Calculations on Ba2 K3 Te6 U1 (C2/m, #12) with r2SCAN+rVV10 yield an electron band mass of 5.00 m0.